First-principles data

With GGA-PBEsol, we obtain for Nb10Mo (space group C2/m) (remark: without LO-TO splitting) a highest optical phonon frequency at Γ of 222 1/cm. Calculations on LaRuGe (space group P4/nmm) with OFR2 (remark: doubtful: it includes the strain energy of another functional's geometry) yield an E_f of -0.71 eV per atom. With AM05, we obtain for the (100) surface of La2NiGaSi2 (space group Imm2) (8.3 Å film) a work function of 2.85 eV. Calculations on a (100) slab of B5N4P (space group I-4) (6.0 Å thin film) with r²SCAN yield a computed minimum direct energy gap of 1.737 eV. With PET-OMat-S (machine-learned potential), we obtain for Y2Co3Al (space group R-3m) an E_f of -0.30 eV per atom. Calculations on a Pb substitutional on In in InSbF6 (space group C2/m) (1 in every 4 substituted) with r²SCAN yield a mean dopant-site bond length (CN = 6) of 2.397 angstrom. With PBEsol+D3, we obtain for a (110) slab of MgAu2Bi (space group P4/mmm) (12.1 Å thin film) a work function of 4.31 eV. With HISS, we obtain for a (101) slab of Sr5AgZn4 (space group P4/mmm) (7.5 Å thin film) (remark: doubtful: it includes the strain energy of another functional's geometry) a γ_surf of 0.61 J m⁻². With PET-OMAD-S (machine-learned potential), we obtain for ScAgGa (space group P-6m2) an E_f of -0.49 eV per atom. With PET-MAD-S 1.6 (machine-learned potential), we obtain for a substitutional Pb impurity (site 1 of 2) in Ge-III (1 in every 48 substituted) a substitutional energy of 0.82 eV. Calculations on a (100) slab of Pt2Ni2Cu5Al (space group C2) (8.4 Å thin film) with HISS yield a work function of 4.90 eV. With PET-OMat-S (machine-learned potential), we obtain for a (10-11) slab of Pt3Al2 (space group P6_3/mmc) (8.8 Å thin film) a γ_surf of 1.40 J m⁻². Calculations on a (100) thin film of ZrPd2Zn2 (roughly 11 angstroms thick, using the ordered phase's crystallographic axes, outermost palladium atoms replaced by gold) with TM yield a work function of 4.62 eV. With GGA-PBEsol, we obtain for Ga2AlTe4 (space group I-42m) a calculated density of 5.209 g/cm^3, an average nearest-neighbour interatomic distance of 2.654 angstrom, a lattice constant a of 6.079 angstrom, a lattice constant c of 11.68 angstrom and a Ga–neighbour distance averaged over the 4 closest atoms of 2.707 angstrom. With HSE, we obtain for a neutral Ga-on-Sc antisite (site 1 of 3) in Mg2Sc3GaO8 (space group Cm) (simulation box of 28 atoms) a computed maximum gap around the Fermi energy of 4.402 eV and a computed E_gap (HOMO-LUMO) of 4.402 eV. With rVV10, we obtain for a 2D slab of V2MnBr6 (space group C2/m) (2-layer slab) (remark: not the ground state) a largest on-site spin moment of 4.538 μB. With r²SCAN, we obtain for a neutral missing Se atom (next to 1 Ca and 5 La) in CaLa3Se4 (space group Cmmm) (simulation box of 32 atoms) a N(E) within ~0.4 eV of EF of 0.526 states/eV per atom. Calculations on a P substitutional on Se in Ta2Se (space group P4/nmm) (1 in every 8 substituted) with DFT-LDA yield a N(E) within ~0.4 eV of EF of 0.547 states/eV per atom. With vdW-DF, we obtain for a Bi substitutional on vanadium in 211 MAX phase V2AlC (1 in every 16 substituted) (remark: doubtful: it includes the strain energy of another functional's geometry) a substitutional energy of 6.38 eV. With PET-OMat-S (machine-learned potential), we obtain for Ti substituting for Cr (next to 8 Cr) in V3Cr4 (space group R-3) (1 in 16) a substitutional energy of 0.39 eV. Calculations on a 2D slab of TaWS3Te with r2SCAN+D3(BJ) (remark: doubtful) yield a work function of 5.75 eV. Calculations on a neutral Cl vacancy (site 3 of 3) in CuFeCl3Br (space group P1) (24-atom cell) with HSEsol yield a computed E_gap (HOMO-LUMO) of 1.293 eV, a net spin magnetisation per cell of 1 μB and a largest on-site spin moment of 3.950 μB. Calculations on TiV3S8 (space group Immm) with HSE yield a N(E) within ~0.4 eV of EF of 0.408 states/eV per atom. Calculations on a neutral missing Te atom (2-fold site) in As2Te5 (space group C2/m) (35-atom supercell, As-rich conditions) with rVV10 yield a formation energy of 0.75 eV. With GGA-PBEsol, we obtain for a neutral missing Sn atom in CsSnSb (space group C2/m) (simulation box of 36 atoms) a N(E) within ~0.4 eV of EF of 0.295 states/eV per atom. With r2SCAN+D3(BJ), we obtain for a Sb substitutional on Se (site 2 of 3) in TaWSSe3 (space group P-3m1) (1 in every 18 substituted) a lattice constant a of 3.322 angstrom, a lattice constant c of 26.03 angstrom, a mean dopant-site bond length (CN = 3) of 2.896 angstrom and a relative change in volume per atom of 0.346 %. Calculations on the (100) surface of MgRuGa (space group Amm2) (10.5 Å film) with GGA-PBEsol yield a γ_surf of 1.41 J m⁻². Calculations on a (010) slab of AgIn2Te3I (space group Cm) (6.7 Å thin film) with GGA-PBEsol yield a γ_surf of 0.37 J m⁻². Calculations on Ba2Cu2O3 (space group C2/m) with HSE yield a volume per atom of 21.3 Å3/atom. Calculations on the (110) surface of Fe4Ir (space group I4/m) (13.7 Å film) with HSE (remark: doubtful: it includes the strain energy of another functional's geometry) yield a γ_surf of 2.10 J m⁻². With GGA-PBEsol, we obtain for a Hf substitutional on Zr (site 4 of 4) in Zr4VCN4 (space group Cm) (1 in every 12 substituted) a substitutional energy of 0.08 eV. With r²SCAN, we obtain for a neutral S-on-As antisite (site 1 of 2) in Sc4As3S (space group Cmmm) (simulation box of 32 atoms) a mean radial displacement of the defect's first coordination shell (positive outward) of -0.005 angstrom and a greatest distance moved by any host atom of 0.014 angstrom.